| Compound | Functional | Result |
|---|---|---|
| tetragonal double perovskite Sr₂CdWO₆ | PBE0 | computed energy gap 5.48 eV |
| rhombohedral perovskite rubidium germanium iodide | r2SCAN | total magnetic moment per atom 0.00 μB per atom |